HSE06 gives the (Zn_Si–Fe_i) defect complex in Si (silicon) (charge 0, spin 2, about Cs symmetry, nucleus: Fe with 1 Zn at 2.41 Å and 9 Si at 2.48 to 2.91 Å, part of the defect and with the most spin) a net spin on the atom (in its Voronoi cell) of 3.156 electrons, a net s spin on the atom (in its PAW sphere) of 0.020 electrons, a net p spin on the atom (in its PAW sphere) of 0.021 electrons and a net d spin on the atom (in its PAW sphere) of 3.082 electrons.